Q: What does rev-vdW-DF2 give for Ba2PdO3 [Immm]?
A: The density is 6.82 g/cm³, the E_compound − E_competing phases is -53 meV/atom and the density of states at the Fermi level is 0.12 per eV per atom.

Task: estimate the Boltzmann equation in the hybrid HSE06 result for V4O7F5 [P1].
Answer: wave-like tunneling fraction of κ_L at 300 K from the Boltzmann transport equation with HSE06 20.73 % and average fractional linewidth Γ/ω at T = 300 K from the HSE06 phonon BTE 3.55 %

Q: What does a calculation of effective masses (r²SCAN on HSE06's structure, without spin-orbit coupling) give for SrBi2Ta2O9 [I4/mmm]?
A: The abs(E_c↑ − E_c↓) is 0.00 eV, the interband spacing to the next-higher band at the electron band edge is 0.12 eV, the smallest separation ΔE_min to the next band for near-edge hole states is 0.00 eV, the hole effective mass in the lightest direction is 3.05 m_e, the m_h* along the heaviest direction is 10.73 m_e and the abs(E_v↑ − E_v↓) is 0.00 eV.

Q: What does r2SCAN give for SrCaAl2Si2N6 [P1]?
A: The cell volume per atom is 12 A^3/atom.